First-principles data

orthorhombic In₃Ga₂PSb₄ [Imm2] / PBEsol (remark: without LO-TO splitting) / highest-frequency Γ mode without LO–TO splitting 284 1/cm
tetragonal MgSc₃Ir₂ [P4/mmm] / mBEEF / electronic density of states near the Fermi level (within about 0.2 eV) 0.399 states/eV per atom
YRuSi [P4/nmm], Pd substituting for Ru, 1 in 8 / HSE06 / substitutional energy -0.20 eV
K2PdF3Cl [Amm2], neutral Pd vacancy, 28-atom cell / r²SCAN (remark: doubtful) / cell spin magnetic moment 0.000 μ_B
tetragonal ZrMoN [P4/nmm], (101) surface plane, 11.8 Å thick / HSE06 / calculated band gap E_g 0.00 eV
tetragonal MgGa₂Al₂ [I4/mmm], (100) surface plane, 4.1 Å thick / PBEsol+D3(BJ) (remark: doubtful) / electronic density of states near the Fermi level (within about 0.2 eV) 0.420 states/eV per atom
rhombohedral HfZrVSe₆ [R3] / HSE06+D3(BJ) / calculated band gap E_g 0.00 eV
orthorhombic Sr₃MgIn [Cmcm] / HSE06 / electronic density of states near the Fermi level (within about 0.2 eV) 0.555 states/eV per atom
monoclinic Zr₃Ti₃NbN₇ [Cm], substitutional H impurity at the N site (H_N) (site 1 of 7), 1 out of 21 / r²SCAN / cell parameter a 10.35 Å / b-axis lattice constant 3.130 Å / lattice constant c 9.388 Å / mean dopant-site bond length (CN = 6) 2.281 Å / per-atom volume change ΔV/V_0 -0.022 %
tetragonal HfTiPdCu [P4mm], (110) surface plane, 6.8 Å thick / PBEsol / electronic density of states near the Fermi level (within about 0.2 eV) 0.832 states/eV per atom
Y2ScZn [P4mm], Lu substituting for Y (next to 1 Sc, 8 Y and 4 Zn), 1 in 16 / HISS / electronic density of states near the Fermi level (within about 0.4 eV) 0.794 states/eV per atom
tetragonal IrNiSi [P4/nmm], neutral Ir on the Ni site (Ir_Ni), calculated in a cell of 24 atoms / r²SCAN / average nearest-neighbor outward relaxation at the defect site 0.051 Å / greatest distance moved by any host atom 0.079 Å
TiNiCo6 [Fm-3m] / PBEsol+SOC / electronic density of states near the Fermi level (within about 0.4 eV) 1.204 states/eV per atom / largest atomic spin magnetic moment 1.376 μ_B / largest orbital moment magnitude on any atom 0.070 μ_B
CsAuSe2S [C2/c] / PET-OMat-S (machine-learned potential) / wavenumber of the lowest-lying optical phonon at the Brillouin zone centre (negative if imaginary) 21.02 1/cm
rhombohedral Al₅P₂Sb₃ [R3m], neutral missing P atom (v_P) (site 2 of 2), 70-atom cell, chemical potentials of the pure elements / SCAN+rVV10 (remark: doubtful: it includes the strain energy of another functional's geometry) / energy of formation 3.81 eV
TiNbCN [C2/m], (110) surface, 7.8 Å film / HSE06 / electronic density of states near the Fermi level (within about 0.2 eV) 0.239 states/eV per atom
LaPtGeSi [P21/m] / PET-OMat-S (machine-learned potential) / mean atomic volume 20.5 Å^3/atom
tetragonal Sr₄CaTe₅ [I4/mmm], (110) surface plane, 6.6 Å thick / r²SCAN+D4 / electron affinity 2.41 eV
trigonal Ta₂Mo [P3̄m1], (101̄0) surface plane, 11.9 Å thick / vdW-DF3-opt1 / work function Φ 4.23 eV
Nb2TiMoC4 [I-4m2], (100) surface, 11.0 Å film / r²SCAN / surface energy 1.47 J m-2
rhombohedral Pb₃Sn₂STe₄ [R3m], (112̄0) surface plane, 8.9 Å thick / HSE06 / electron affinity 3.54 eV
monoclinic VWAs₈ [C2] / HSE06 / electronic density of states near the Fermi level (within about 0.4 eV) 0.267 states/eV per atom
cubic TiMnIrZn [F4̄3m] / MACE-MPA-0 (machine-learned potential) / mean atomic volume 14.2 Å^3/atom
AgCuTl2Cl6 [I4/mmm] / optPBE-vdW / electronic density of states near the Fermi level (within about 0.2 eV) 0.198 states/eV per atom